Calculated properties

clean Cu(111) surface, surface Cu atom (bonded to 9 Cu, and to Cl of the adsorbate; level with the adsorbate-free surface's top heavy atom; one of 3 alike) beside reacted SiHCl3 (split into Cl2HSi (on Cu) and Cl (on Cu)), adsorbed at a surface density of 1.14 × 10¹⁴ per cm² | r²SCAN on r²SCAN+rVV10 geometries (remark: other products may be lower) | Bader charge on Cu in the ground state: 0.13 e | Bader atomic charge q(Cu) in the core-hole final state, hole charge counted: 0.63 e | range of initial-state Cu 2p3/2 core-level shifts among like atoms (max − min): 0.08 eV